Computed values

Calculations on the band of the rock of CH3 bonded to C (mixed with the N-C stretch of CH2 bonded to C and N; C-C stretch of CH3 bonded to C; the 2nd highest in wavenumber of 3 such; one mode per cell) at the reacting site before the step O-H* + O-Hf(NEtMe)3* → (O)2Hf(NEtMe)2* + HNEtMe (earlier: Hf(NEtMe)4 binds at O-H and loses NEtMe as HNEtMe) on OH-terminated amorphous SiO2 (4.1 OH nm⁻²) (cell area 1.5 nm²) with r²SCAN+rVV10 (remark: not checked against measurements; one small patch, and a learned potential made the glass) yield an I_IR per cell (E ⊥ surface) of 0.5 km/mol.